Simulation summary

When As on Si's site next to Ti on Si's site in 4H-SiC (space group P63mc) (4H polytype, charge 0, spin 1/2, on the hexagonal site of Si and the quasi-cubic site of Si, about Cs symmetry, nucleus: As with 4 C at 1.89 to 1.94 Å, part of the defect, 3.2 Å from the atom with the most spin) is calculated with r²SCAN on HSE06 geometries (remark: the isotropic part lacks core polarization; in a test radical the isotropic part was over 25% off the all-electron value), the isotropic ⁷⁵As hyperfine coupling a is 398 MHz and the axial ⁷⁵As hyperfine coupling b (A∥ = a + 2b) is 6.79 MHz. We ran DD-PBE0 on HSE06 geometries on Ta at an interstitial site in GaAs (charge +2, spin 3/2, about Td symmetry, nucleus: As with 4 Ga at 2.37 to 2.47 Å, 5.05 Å from the atom with the most spin, mean of 4 alike) (remark: the isotropic part lacks core polarization) and found that its isotropic ⁷⁵As hyperfine coupling a is 12.0 MHz and its axial ⁷⁵As hyperfine coupling b (A∥ = a + 2b) is 0.44 MHz.